DFT (PBE) run on tin lead silicide SnPb₄Si (P3m1, no. 156) finished: calculated density = 7.127 g/cm^3, nearest-neighbor distance averaged over all atoms = 2.851 Å, lattice parameter a = 4.706 Å, c = 23.71 Å, average distance from the Pb site to its 4 nearest neighbors = 2.952 Å
DFT (PBEsol) run on hafnium nitride Hf₂N (P4₂/mnm, no. 136), +2% biaxial strain parallel to (001) finished: (001) out-of-plane strain = -0.990 %